Q: What does LC-ωPBE-D3(BJ)/SMD//B3LYP-D4 with no outer waters and a literature proton hydration energy give for the aqueous acid–base equilibrium [PtCl3(OH)(H2O)2] ⇌ H⁺ + [PtCl3(OH)2(H2O)]⁻ (remark: the same calculation in ωB97M-V/SMD missed its lab check; the method's mean absolute error on like measurements is 4.1 log units; a species may have a lower form)?
A: The ionisation constant pKa at 25 °C is 2.5.